* monoclinic Ga2O3, Sc replacing Ga (ScGa), octahedral Ga site, neutral charge state: r2SCAN Sc–O distance to the 3 nearest O neighbors 2.04 Å, spring constant along the Sc–O axis for each of the 3 nearest O atoms 7.3 eV/Å², interatomic distance r(Sc–O) to the 4th closest O atom 2.13 Å, bond-stretching force constant k between Sc and its 4th closest O atom 4.2 eV/Å², 5th to 6th shortest Sc–O interatomic distance 2.18 Å, Sc–O stretching force constant for the 5th to 6th nearest O atoms 2.7 eV/Å²